Calculated properties

orthorhombic HfSi2C3 (Cmc21, no. 36)
functional: PBE0@PBE
calculated smallest direct gap: 1.442 eV

rhombohedral ordered In0.5Ga0.5S (R3m, no. 160)
functional: SevenNet-0+D3(BJ) (machine-learned potential)
lowest optical phonon at the zone centre (negative if imaginary): 41.04 cm⁻¹